DFT results

We ran ωB97M-V without VV10//ωB97X-D3(BJ) on gaseous Zr(NH2)(NMe2)2 (name: amidobis(dimethylamido)zirconium) (remark: not checked against measurements) and found that its average static electronic dipole polarizability is 20.8 Å3.

We ran ωB97M-V without VV10//ωB97X-D3(BJ) on gaseous MgBr(OH) (name: bromo(hydroxo)magnesium) (remark: not checked against measurements) and found that its average static electronic dipole polarizability is 7.06 Å3.